First-principles data

An atomically thin sheet of ZrSeTe was studied in PBE, where its density of states within about 0.2 eV of the Fermi level equals 0.262 states/eV per atom.